CdHg3Te4 in I-42m | DFT (r2SCAN) | cell length a 6.569 angstrom | unit-cell parameter c 13.14 angstrom | density ρ 7.171 g cm⁻³ | mean NN distance 2.842 angstrom | smallest first-neighbour distance of mercury 2.846 angstrom | longest center-to-vertex distance in the Hg coordination polyhedron 2.847 angstrom
Sr2TeCl2 in P-3m1 | HLE16 | orientationally averaged electronic relative permittivity εr,∞ 3.369 | directionally averaged long-wavelength refractive index 1.836 | birefringence Δn (ne − no) -0.084
LaYMn2CSi2 in Cm | PET-OMat-S (machine-learned potential) (remark: without LO-TO splitting) | top zone-centre optical mode 751 cm⁻¹
NaSbSeTe in R3m | PET-OMAD-S (machine-learned potential) | elastic tensor component C44 16.98 GPa | Hill-averaged Poisson ratio 0.279 | longitudinal sound velocity vl (polycrystalline) 3.209 km/s | polycrystalline transverse sound velocity 1.778 km/s | θD^el 193.6 K
InGa7Se7S in P3m1 | HSE06@PBE | calculated Eg (direct) 1.612 eV
Ba2SrCaSe3S in C2/m, C2/m order with 42% unlike pairs | DFT (r2SCAN) | energy per atom referenced to the Pm atomic arrangement -0.044 meV/atom
CoPt3Pd4 in C2/m, on the lattice of CoPt3Ni4 | HSEsol | calculated bandgap energy 0.00 eV
Mo3Rh4Ir in Cmm2 | DFT (r2SCAN) | density ρ 12.81 g cm⁻³ | mean NN distance 2.662 angstrom | cell length a 5.410 angstrom | unit cell dimension b 7.744 angstrom | unit-cell parameter c 5.519 angstrom | mean Ir-site bond distance (CN = 12) 2.738 angstrom
Sc8AlInBi2N4 in Imm2, biaxial ε∥ = +2%, (001) plane | hybrid DFT (HSE06) | calculated bandgap energy 0.00 eV
CaCu in Pm-3m, in the unit cell of CaZn | DFT (r2SCAN) | DOS within ~0.2 eV of EF 0.793 states/eV per atom | Fermi-surface average of vF 5.982 10⁵ m/s | VRH shear modulus G 15.71 GPa | Hill-averaged Young's modulus 39.55 GPa | elastic tensor component C11 50.03 GPa | elastic tensor component C12 15.91 GPa
Pt2CuAl4 in R-3m | MACE-MPA-0 (machine-learned potential) (remark: without LO-TO splitting) | top zone-centre optical mode 313 cm⁻¹
PbZn7O8 in P3m1, (0001) biaxial strain, ε∥ = +4.5%, ε⊥ = 0 | MS1 | calculated bandgap energy 1.21 eV
CaIn5O8 in F-43m, at 5 GPa | DFT (r2SCAN) | calculated bandgap energy 0.00 eV
ZrSe3 (zirconium triselenide) in P2_1/m, biaxial ε∥ = +2%, (001) plane | GFN1-xTB (tight binding) | calculated Eg (direct) 0.582 eV
ReFe2Al in F-43m, on the lattice of MnFe2Al | LDA (VWN) | DOS within ~0.2 eV of EF 0.984 states/eV per atom | Fermi-surface average of vF 2.014 10⁵ m/s | spin polarisation of the electronic states near the Fermi level -15.17 % | largest atomic spin magnetic moment 1.796 Bohr magnetons
B2Al4P3Sb3 in P-4m2 | PET-MAD-S 1.6+D3(BJ) (machine-learned potential) | bulk modulus 78 GPa
Al2STe2 in Imm2 | SCAN | calculated bandgap energy 2.71 eV
Ba3ZnAs2O in P4/mmm, at 1 GPa | hybrid DFT (HSE06) | optical absorption threshold at 10 per micron 2.303 eV | optical reflectance for 589 nm light 23.00 % | index of refraction n for 589 nm light 2.797 | Im(ñ) at 589 nm 0.338 | index of refraction n for 193 nm light 1.718 | Im(ñ) at 193 nm 1.525
TaV2Si6 in C222, (001) biaxial strain, ε∥ = +3%, ε⊥ = 0 | r2SCAN+rVV10 | calculated bandgap energy 0.00 eV
Ba2TaO4 in I4/mmm, -0.8% uniaxial strain along [001] | DFT (r2SCAN) | atomic volume 16.0 Å^3/atom
BaZrSn2O7 in C2 | hybrid DFT (HSE06) (remark: doubtful: two programs disagree under PBEsol) | hole effective mass mh* harmonically averaged over directions 1.988 m0
ZrTaMo4 in Cmmm | EAM (force field) | lowest q = 0 optical phonon frequency ν_opt (minus sign if imaginary) 114.5 cm⁻¹
Ag2CaGe in Fm-3m | PET-OMAD-S (machine-learned potential) (remark: without LO-TO splitting) | top zone-centre optical mode 209 cm⁻¹
Ni3Al in Cmmm | DFT-PBEsol | atomic volume 11.0 Å^3/atom
HfPdCuIn in F-43m | DFT (LDA) | DOS within ~0.2 eV of EF 0.370 states/eV per atom | Fermi-surface average of vF 5.143 10⁵ m/s
TaCo2Al3 in P4/mmm | DFT-PBEsol | bulk modulus 182 GPa
Mn4FePtPd4 in P4mm | DFT (r2SCAN) (remark: not the ground state) | DOS within ~0.2 eV of EF 0.375 states/eV per atom | spin polarisation of the electronic states near the Fermi level -36.69 % | largest atomic spin magnetic moment 4.250 Bohr magnetons
RbTaCl6 in R-3m | DFT (LDA) (remark: doubtful: the result may owe much to the strain of another method's geometry) | hole effective mass mh* harmonically averaged over directions 2.114 m0
AlGeTe3 in P-31m | DFT (LDA) (remark: doubtful: it includes the strain energy of another functional's geometry) | formation enthalpy -0.22 eV atom⁻¹
FeNiAu2 in P4mm | DFT (LDA) | total magnetic moment per atom 0.83 μ_B/atom
AlAsSiS in P3m1 | rev-vdW-DF2 | Im(ñ) at 193 nm 2.966
NaCdF3 in Pm-3m | PBEsol+D3(BJ) | conduction-band effective mass 0.47 m0